Mo₃Al₃Si₂Ge [C2] by PET-OMat-S (machine-learned potential) → Hill-averaged shear modulus GH 101.2 GPa, VRH Young's modulus 252.2 GPa, maximum phonon frequency at Γ (simulation cell) 393.0 cm^-1, E_mix (ref. MoAlGe and MoAlSi, both P3212) 2.609 meV/atom, ν (Hill average) 0.246, polycrystalline longitudinal sound velocity 6.928 km s⁻¹
In₉Ga₃Se₉TeS₂ [P31m] by MACE-MPA-0+D3(BJ) (machine-learned potential) → Hill-averaged shear modulus GH 15.08 GPa, VRH Young's modulus 38.15 GPa, maximum phonon frequency at Γ (simulation cell) 285.3 cm^-1, E_mix (ref. In₃GaSe₃S and In₃GaSe₃Te, both P3m1) -2.688 meV/atom
CdHgZnS3 [P3m1] by Stillinger-Weber (force field) → Hill-averaged shear modulus GH 33.75 GPa, VRH Young's modulus 88.48 GPa, C11 127.9 GPa, C12 53.28 GPa, C13 51.95 GPa, C33 131.0 GPa
BiSbSeTe₂ [C2/m] by MACE-MPA-0+D3(BJ) (machine-learned potential) → Hill-averaged shear modulus GH 17.85 GPa, VRH Young's modulus 45.51 GPa, ν (Hill average) 0.275